formula & case & theory & remark & zirconium-91 principal hyperfine coupling (smallest in magnitude) [MHz] & intermediate-magnitude principal value of the ⁹¹Zr hyperfine tensor [MHz] & zirconium-91 principal hyperfine coupling (largest in magnitude) [MHz] \\
\hline
baddeleyite (ZrO₂) & Mg_Zr-Cl_O pair, charge -2, spin 1/2, on the O site with 3 Zr at a mean 2.09 Å, about C1 symmetry, nucleus: Zr with 7 O at 2.07 to 2.27 Å, 3.18 Å from the atom with the most spin & DFT-HSE06 & hardly checked against measurements for such a metal; much of the isotropic part may be the PAW potential's error; the isotropic part is numerically unsure by about 3 MHz; the orbital term is left out, and may be large; the isotropic part lacks core polarization & 15.6 & 33.1 & 39.5 \\